Computed values

Compound; Symmetry; System; Functional; Remark; Result
hydroxylated α-Al2O3(1-102), with 4.1 terminal OH and 4.1 bridging OH per nm², after adsorbing 6.6 HCl per nm²; -; removal of one surface atom as AlCl3(g), 1.22 nm² surface cell; HSE06//r2SCAN+rVV10; "not checked against measurements; a rebuilt layer, which a real surface needn't reach; an upper bound; the starting surface has a lower form"; removal energy at the easiest site found, with any ligands taken from the surface 1.29 eV
N_O in amorphous In-Ga-Zn-O (In:Ga:Zn = 2:3:1); -; fourfold O site in the pristine host, with Ga at 1.98 Å and In at 2.14, 2.20 and 2.28 Å; DD-PBE0; "a learned potential made the glass; not checked against measurements, and a related check on crystals missed; a single hole may be bound too weakly; one site in one model"; "(+/0) charge transition level below the CBM -0.01 eV; (+/0) charge transition level above the VBM 3.49 eV"
Al3Hf; I4/mmm, #139; freestanding 0.81-nm-thick (101)-oriented thin film, D0_22, 9-layer slab, both surfaces Al-terminated, cleavage plane 0.90 Å above the next Al plane, T = 300 K, transport along [1-1-1]; RPBE on rescaled r2SCAN geometries; "not checked against measurements; partly reconstructed from the ideal cut"; "width-normalised ballistic conductance for a chemical potential shift of -0.2 eV 4.47 G₀/nm; width-normalised ballistic conductance for a chemical potential shift of -0.1 eV 3.49 G₀/nm; width-normalised ballistic conductance for a chemical potential shift of +0.1 eV 3.24 G₀/nm; width-normalised ballistic conductance for a chemical potential shift of +0.2 eV 4.28 G₀/nm"
amorphous Ga-Zn-O with Ga:Zn = 2:1; -; "O atom (bonded to 1 Ga and 2 Zn; 2.66 Å from the defect) at an O vacancy (charge +2; the missing O was bonded to 2 Ga and 1 Zn; nearest metals Zn at 1.8 Å, Ga at 2.1 Å, Ga at 2.6 Å, Zn at 3.0 Å and Ga at 3.3 Å)"; LAK on r2SCAN geometries; "such values missed their lab check; a learned potential made the glass"; C_Q(¹⁷O) 4.51 MHz
anatase titanium dioxide; -; Bi substituting for Ti, charge 0, spin 1/2, about D2d symmetry, nucleus: Bi with 6 O at 2.11 to 2.18 Å, part of the defect and with the most spin; r2SCAN on HSE06 geometries; "this charge is never the stable one; the isotropic part lacks core polarization"; "Fermi contact hyperfine coupling of ²⁰⁹Bi 27429 MHz; b for ²⁰⁹Bi (A∥ = a + 2b) -5.75 MHz"
monoclinic zirconia; P21/c, #14; Au substituting for Zr, charge -1, atom: O with 1 Au at 1.96 Å and 2 Zr at 2.05 to 2.22 Å, 2.0 Å from the defect; DFT-r2SCAN; -; "ground-state Bader charge of O -1.11 e; Bader charge difference Δq of O (defective minus pristine crystal) 0.19 e"
amorphous phase of In-Ga-Zn-O with 3:1:1 cation stoichiometry; -; "Ga atom (bonded to 4 O; to 5 O without the defect; 3.85 Å from the defect) at an O vacancy (charge +2; the missing O was bonded to 2 In and 2 Zn; nearest metals In at 2.0 Å, In at 2.2 Å, Zn at 2.6 Å, Zn at 2.9 Å and Zn at 3.1 Å)"; DFT-r2SCAN; "not checked against measurements; a learned potential made the glass; includes a lasting rearrangement of the glass; without the cell's charged background, about 0.2 eV higher per unit of positive charge; with the core hole its sign may differ"; "initial-state Ga 1s core-level binding energy shift relative to the Ga average in the defect-free film 0.18 eV; initial-state Ga 1s core-level binding energy shift relative to the same atom in the defect-free structure 0.15 eV"
the Si adatom on Si/W-terminated C11b WSi2(103); -; ideal cut; RPBE + transition-state theory with r2SCAN vibrations; "the same calculation in r2SCAN missed its lab check on pure metals' adatoms; this ideal face wouldn't be stable in equilibrium"; log10 D_defect (cm²/s) at 300 °C, ⊥ [010] -8.9
a Si dangling bond (backed by three O) with As in place of the Si near the interface of SiO2 on Si0.5Ge0.5(001) strained to Si; -; 3.2 Å into the amorphous SiO2 from interface 2; DFT-r2SCAN; "one site in one model; not checked against measurements"; passivation reaction energy (negative if exothermic) exchanging atoms with grey As and Si (Fermi level at mid-gap of Si0.5Ge0.5) 1.96 eV
Al2SbAs; P-4m2, #115; vanadium substituting for Al, atomically ordered alloy; DD-RSH-CAM; -; "nearest-neighbor V-As distance (charge state 0) 2.53 Å; displacement of V from the lattice site in charge state 0 0.09 Å; nearest-neighbor V-As distance (charge state -1) 2.57 Å; displacement of V from the lattice site in charge state -1 0.28 Å"
uncovered (110) face of tungsten; -; "C atom (bonded to H, 2 C and Ru; one of 4 alike) of intact adsorbed Ru(EtCp)2, θ = 0.88 nm⁻²"; r2SCAN ΔSCF on r2SCAN+rVV10 geometries; "not checked against measurements; partly dissociated, with a bond stretched by over 18%; a charge-transfer final state, so the main line may lie higher"; "core-level C 1s binding-energy shift (relative to C bonded to H, 2 C and Ru in gaseous Ru(EtCp)2, a mean over 4 such atoms, after adding the adsorbate-free surface's work function) -0.31 eV; final-state (screening) part of the C 1s shift (relative to C bonded to H, 2 C and Ru in gaseous Ru(EtCp)2, a mean over 4 such atoms, after adding the adsorbate-free surface's work function) -2.03 eV"
O interstitial near the Al2SiO5/GaN(0001) interface; -; 0.0 Å into the amorphous Al2SiO5 from interface 2, the N face, (000-1), of GaN against Al2SiO5, bonded to 1 Al + 3 Ga at charge +2, bonded to 1 Ga + 2 Si at charge -2; DFT-HSE06; one site in one model; "net spin magnetic moment in charge state -2 0.00 Bohr magnetons; distance from the O atom to its nearest bonded neighbor, Si, in the -2 charge state 1.593 Å; net atomic charge on the O atom from IAO population analysis, charge state -2 -0.88 e"
the reaction Ni(CH2CHCH2)2* → Ni(CH2CHCH2)* + CH2CHCH2* on Al/Ni-terminated NiAl(110) precovered with 6.4 CH3 per nm²; -; 0.94 nm² cell; r2SCAN+rVV10//rev-vdW-DF2; "the same calculation in rev-vdW-DF2 missed its lab check on clean surfaces' barriers; the barrier may be far too high, as the path may not begin at the reactant's lowest pose; the layer rearranges into a higher form than its reference, and a lower one may exist"; "forward activation barrier from the adsorbed reactant 1.12 eV; Ea,app (from the gas-phase reactant) 0.51 eV"
amorphous Ga-Zn-O with Ga:Zn = 1:1; -; O atom (bonded to 2 Ga and 1 Zn at 1.84 to 2.03 Å), pristine, quenched model 4; r2SCAN with semicore states; "such values missed their lab check; a learned potential made the glass"; C_Q(¹⁷O) 3.71 MHz
the reaction Al(EtCp)(CH3)2* → Al(EtCp)(CH3)* + CH3* on Al/Ru-terminated RuAl(110); -; -; rev-vdW-DF2; -; "length of the breaking Al-C bond in the transition state 2.38 Å; imaginary frequency of the transition state (magnitude, rigid slab) 67 1/cm; net adsorbate charge at the transition state from Bader analysis -0.26 e; ZPE correction to the forward barrier 0.01 eV"
TaN (tantalum nitride); P-62m, #189; Li diffusion via vacancies, on the Ta sublattice, in a pair with one Ta vacancy; RPBE on r2SCAN geometries; "the same calculation in r2SCAN missed its lab check; may not be converged with the cell's size; a structure wasn't relaxed in its final electronic state"; extrinsic diffusion activation energy (fixed vacancy concentration) 4.32 eV
isolated Au atom adsorbed on the basal plane of single-layer 1T-PtS2; -; -; DFT-PBEsol; the same calculation in r2SCAN+rVV10 missed its lab check on barriers; hopping barrier along the easiest diffusion direction 0.250 eV
La,Y-codoped polar orthorhombic (Pca2_1) HfO2 with La on 3.12% and Y on 3.12% of the cation sites and compensating vacancies on 1.56% of the O sites; -; zero external stress, random alloy modelled by one Hf30LaYO63 SQS; DFT (LDA); not checked against measurements; "lattice parameter a 5.200 Å; b lattice parameter 4.993 Å; lattice parameter c 5.030 Å"
2H-aluminum nitride; -; Ti substituting for Al paired with Y substituting for Al, charge +1, atom: N with 1 Ti at 1.88 Å, 2 Al at 1.89 Å and 1 Y at 2.20 Å, 1.9 Å from the defect; HSE06 ΔSCF on r2SCAN geometries; such values missed their lab check; N 1s binding energy shift with respect to the pristine bulk 0.49 eV
4-atom In cluster on CH3-covered Si(111) with full coverage of one CH3 on each top-layer Si atom; -; putative global minimum, unreacted with the surface; DFT-PBEsol; the same calculation in r2SCAN+rVV10 missed its lab check; "binding energy per atom relative to isolated adatoms (positive = bound) 1.22 eV; adatom detachment energy (one atom, final state an isolated adatom) 2.00 eV; average binding energy per atom of the supported cluster, free-atom reference (positive = bound) 1.44 eV; fragmentation energy into adsorbed clusters of 2 and 2 atoms 2.20 eV"
amorphous Ga-Zn-O with Ga:Zn = 1:2; -; "O atom (bonded to 4 Zn; 3.68 Å from the defect) at an O vacancy holding one H (charge -1; as H on metal; the missing O was bonded to 1 Ga and 3 Zn; nearest metals Zn at 1.8 Å, Zn at 1.9 Å, Ga at 2.3 Å, Zn at 2.4 Å and Zn at 3.3 Å)"; DFT-r2SCAN; "such values missed their lab check; a learned potential made the glass; metals trap two of the electrons, and in HSE06 such forms are almost never as stable as charge +1; includes a lasting rearrangement of the glass"; "C_Q(¹⁷O) 2.67 MHz; quadrupole asymmetry parameter η 0.63"
BN; F-43m; Be on B's site next to interstitial H, in its lowest form at each charge; DFT-r2SCAN; "the pair may not be bound; not checked against measurements"; "defect relaxation volume in charge state -2 at EF = E_VBM 7.9 Å3; Ω_rel for q = -2 with EF at the conduction-band minimum 6.9 Å3; lower bound over defect orientations of the formation energy change per unit tensile biaxial strain in the (001) plane, charge -2, Fermi level at VBM -312 meV/%; upper bound over defect orientations of the formation energy change per unit tensile biaxial strain in the (001) plane, charge -2, Fermi level at VBM -289 meV/%; lowest slope of formation energy vs. tensile strain among defect orientations, uniaxial stress along [110], charge -2, Fermi level at the valence band maximum -189 meV/%; max ∂E_form/∂ε for [110] uniaxial stress, tension positive, maximum taken over orientations, charge state q = -2, εF = VBM -125 meV/%"
reaction [Pb(C2H7NO)(H2O)4]²⁺ ⇌ [Pb(C2H7NO)(OH)]⁺ + 3 H2O + H⁺ in aqueous solution; -; ligand, in any protonation state: ethanolamine; LC-ωPBE-D3(BJ)/SMD//B3LYP-D4 with no outer waters and a literature proton hydration energy; "the same calculation in ωB97M-V/SMD missed its lab check; the method's mean absolute error on like measurements is 4.1 log units"; ionisation constant pKa at 25 °C 5.6
3C-SiC; F-43m; Y on Si's site, charge +1, 2 unpaired electrons, no free-carrier scattering, 1e20 defects/cm³; PBEsol (partly with r2SCAN force constants) + T-matrix and Boltzmann transport; "the same calculation in r2SCAN missed its lab check on dopants that give free carriers; the defect's scattering is probably a little low; leaves out scattering by the defect's spin or reorientation; may not be converged in the phonon mesh; from a small supercell, whose images affect the defect strongly"; lattice thermal conductivity at 300 K with defect scattering from force-constant changes only 176 W/(m·K)
amorphous In-Ga-O with In:Ga = 1:1; -; In atom (bonded to 5 O at 2.00 to 2.34 Å), pristine, quenched model 6; r2SCAN with semicore states; "such values missed their lab check, which had only other elements; a learned potential made the glass"; ¹¹⁵In NQCC (C_Q) -311 MHz
GeSe with an amorphous structure; -; reaction Ge-Se + H2O → Ge-OH + H-Se of one molecule with one Ge-Se bond, one reaction site chosen for its low-lying saddle point, scissile bond 2.43 Å, target Ge with a first shell of 2 Se and 2 Ge, leaving Se shared by 2 Ge at an angle of 94°; r2SCAN+rVV10; "not checked against measurements; a learned potential made the glass"; initial-state energy (molecule next to the bond) referenced to the free gas and the bare glass -0.25 eV
geminal-silanol-terminated α-quartz SiO2(0001) (9.7 OH nm⁻²); -; "etch step (*O)SiCl3 + HCl(g) → *OH + SiCl4(g) (HCl breaking the last Si-O back bond; once the site has reacted with 1 HCl), 1.44 nm² surface cell"; HSE06-D3(BJ)//r2SCAN+rVV10 with a ωB97M-V cluster correction; "r2SCAN+rVV10 missed its lab check on barriers; a higher saddle may lie on the way"; "barrier height ΔE‡ above the adsorbed pre-reaction complex 2.39 eV; ETS (relative to separated reactants) 2.05 eV; activation energy of the reverse reaction starting from the adsorbed products 2.50 eV"
amorphous In-Zn-O with In:Zn = 1:1; -; O atom (bonded to 3 In and 1 Zn at 2.07 to 2.20 Å), pristine, quenched model 5; r2SCAN with semicore states; "such values missed their lab check; a learned potential made the glass"; C_Q(¹⁷O) -2.33 MHz
MeOH adsorbed on GaN(0001), with three Cl for every four top Ga atoms; -; coverage 0.95 per nm², intact; r2SCAN+rVV10; "not checked against measurements; the slab has an unscreened polarization field; at best metastable, as a reacted form is lower in r2SCAN+rVV10"; adsorption energy, defined as E(adsorbate/surface) − E(surface) − E(free adsorbate) -0.64 eV
transition state for acid hydrolysis of the Sn-O bond of SnF3-OSn(OH)3 (a SnO2 cluster model) by H3O⁺ in water; -; "3 further explicit waters, etchant at 1 mol/L, hydrolysis; at this point: Sn-O breaks and H transfer"; B3LYP-D4/C-PCM; -; "Sn–O distance to the leaving group 3.325 Å; modulus of the imaginary frequency ωi 72 1/cm"
reaction Al(iPr-amd)(C2H5)2* → Al(iPr-amd)(C2H5)* + C2H5* on Al/Cu-terminated θ-CuAl2(101); -; iPr-amd: N,N'-diisopropylacetamidinate; harmonic transition-state theory on rev-vdW-DF2; this method missed its lab check on barriers; "log10 k_fwd (s⁻¹) at 200 °C 8.7; log10 k_fwd (s⁻¹) at 300 °C 9.4; log10 k_fwd (s⁻¹) at 400 °C 9.9; log10 of the reverse reaction rate per site in s⁻¹ at unit coverages and 300 °C 3.1; log10 γ at 300 °C, γ = reaction probability per gas-surface collision -2.4"
GaSb (gallium antimonide); F-43m, #216; Ga-site Si at the 30° Sb-core Shockley partial, Burgers vector 1/6⟨112⟩, line along ⟨110⟩, glide plane (111), core structure: glide set, with its core atoms paired along the line, one defect per 17.3 Å of line; DFT-r2SCAN; -; "shortest interatomic distance to Si at the core in charge state +1 2.58 Å; Löwdin charge on Si at the dislocation core in charge state +1 0.02 e; core-centre distance of the minimum-energy site, charge +1 7.4 Å; percentage excess in Voronoi volume, in the pristine core, at its preferred site in charge state +1 -2.6 %"